A Ga dopant on a Cd site (Ga_Cd) in rhombohedral CrCdF6 (R-3) (1 in 4) was studied in r2SCAN meta-GGA, where its a equals 5.050 angstrom, its unit-cell parameter c equals 13.92 angstrom, its average distance from the dopant site to its 6 nearest neighbors equals 1.916 angstrom and its volumetric strain based on volume per atom equals -3.793 %. A Ru dopant on a Re site (Ru_Re) in tetragonal ReSTe (I-4m2) (1 in 8) was studied in r2SCAN meta-GGA, where its a equals 7.159 angstrom, its unit-cell parameter c equals 10.19 angstrom, its average distance from the dopant site to its 3 nearest neighbors equals 2.373 angstrom and its volumetric strain based on volume per atom equals 0.320 %.